Calculations on the reaction O-H* + MoOF4 → O-MoOF3* + HF on amorphous-like RuO2 layer on Ru(0001) with 3.8 surface OH per nm² (modelling Ru's native oxide) (1.57 nm² cell) with r2SCAN+rVV10 (remark: one patch of a glass that a learned potential made) yield a H–F separation at the saddle point for the bond that forms of 1.09 Å, a Mo–O separation at the saddle point for the bond that forms of 1.86 Å, a d_TS(O–H) of the bond cleaved in the reaction of 1.28 Å, a d_TS(Mo–F) of the bond cleaved in the reaction of 2.78 Å, a lower bound on the magnitude of the imaginary vibrational frequency at the transition state of 178 1/cm and a ZPE correction to E_TS (reference: separated reactants) of -0.09 eV. With r2SCAN+rVV10, we obtain for the reaction O-H* + WF6 → O-WF5* + HF on Cu2O(100) model of the Cu native oxide, with 5.6 bridging OH sites per nm² (1.43 nm² cell) a H–F separation at the saddle point for the bond that forms of 1.13 Å, a W–O separation at the saddle point for the bond that forms of 1.99 Å, a d_TS(O–H) of the bond cleaved in the reaction of 1.23 Å, a d_TS(W–F) of the bond cleaved in the reaction of 2.17 Å, a lower bound on the magnitude of the imaginary vibrational frequency at the transition state of 662 1/cm and a ZPE correction to E_TS (reference: separated reactants) of -0.08 eV. Calculations on the reaction MoF5* + H2 → MoHF4* + HF on β-Si3N4(0001) with 6.0 OH and 6.0 NH per nm², carrying the product of O-H* + MoF6 → O-MoF5* + HF (1.50 nm² cell) with r2SCAN+rVV10 (remark: the slab has a lower form) yield a H–F separation at the saddle point for the bond that forms of 1.16 Å, a Mo–H separation at the saddle point for the bond that forms of 1.86 Å, a H-H distance at the transition state, for a bond that the reaction breaks of 0.99 Å, a d_TS(Mo–F) of the bond cleaved in the reaction of 2.20 Å, a lower bound on the magnitude of the imaginary vibrational frequency at the transition state of 734 1/cm and a ZPE correction to E_TS (reference: separated reactants) of 0.12 eV. With r2SCAN+rVV10, we obtain for the reaction F* + H* → HF (ligand's removal by adsorbed hydrogen; following HF → F* + H*) on adsorbate-free Rh(111) (0.99 nm² cell) (remark: r2SCAN+rVV10's magnetism here may be an artefact) a TS distance between the H and F atoms that become bonded of 1.40 Å, a length of the shortest of 3 scissile H–Rh bonds in the TS geometry of 1.70 Å, a TS bond length r(H–Rh), longest of 3 bonds broken in the reaction of 2.81 Å, a length of the shortest of 3 scissile F–Rh bonds in the TS geometry of 3.54 Å, a TS bond length r(F–Rh), longest of 3 bonds broken in the reaction of 5.39 Å and a lower bound on the imaginary vibrational wavenumber of the transition state of 659 1/cm.